DFT (r2SCAN) predicts that LiCuF$_{4}$ in Cmmm has an enthalpy of formation of -2.18 eV per atom.

DFT (LDA) gives LuRu in Pm$\bar{3}$m an enthalpy of formation of -0.40 eV per atom.

B3LYP gives WRu$_{2}$B$_{5}$ in P$\bar{6}$m2 an enthalpy of formation of -0.28 eV per atom.

DFT (r2SCAN) predicts that CaCO$_{3}$ in R32 has an enthalpy of formation of -2.41 eV per atom. When CaCO3 (marble (calcite), R-3c) is measured, the formation enthalpy is -1207 kJ/mol (298 K).

r2SCAN+rVV10 gives Zr5Ti9S28 in P2/m an enthalpy of formation of -1.60 eV per atom.

r2SCAN+rVV10 gives Ca$_{2}$ThP$_{2}$Br$_{2}$ in R$\bar{3}$m an enthalpy of formation of -1.91 eV per atom.

DFT (r2SCAN) gives ThCuSi in P6$_{3}$/mmc an enthalpy of formation of -0.68 eV per atom.

r2SCAN+rVV10 predicts that Nb$_{5}$B$_{8}$S$_{2}$ in P$\bar{3}$m1 has an enthalpy of formation of -0.88 eV per atom.